Calculated properties

## free-standing wurtzite (P6_3mc) ZnO(101̄0) slab with 6 cation layers, 2×1 supercell, 5 H₂O adsorbed on each surface per 34 Å² cell
PBEsol on r²SCAN+rVV10 geometries results
remark: not checked against measurements
energy relative to the bulk wurtzite (P63mc) phase and free H2O at 0 K: -231.3 meV per cation

## free-standing wurtzite (P6_3mc) AlN(112̄0) slab with 10 cation layers, after adsorption of 4 H₂O per 27 Å² on each of the two surfaces
r²SCAN on r²SCAN+rVV10 geometries results
remark: not checked against measurements
energy relative to the bulk wurtzite (P63mc) phase and free H2O at 0 K: -389.5 meV per cation